Computed values

An O atom (bonded to 2 Ga and 2 Zn; 3.78 Å from the defect) at interstitial H (charge +1; as a hydroxyl; nearest metals Ga at 2.3 Å, Zn at 2.4 Å, Zn at 2.4 Å, Ga at 2.7 Å and Ga at 3.0 Å) in In-Ga-Zn oxide (amorphous, 1:4:1 metal atomic ratio) was studied in LAK on r2SCAN geometries (remark: such values missed their lab check; a learned potential made the glass), where its NQCC C_Q for ¹⁷O equals 2.94 MHz.

Within r²SCAN, an O atom (bonded to 3 In and 1 Ga at 1.91 to 2.30 Å) in In-Ga-Zn oxide (amorphous, 3:2:1 metal atomic ratio) (quenched, defect-free, sample ID 8) (remark: such values missed their lab check; a learned potential made the glass) is found to have a NQCC C_Q for ¹⁷O of -1.63 MHz and an electric field gradient asymmetry parameter of 0.76.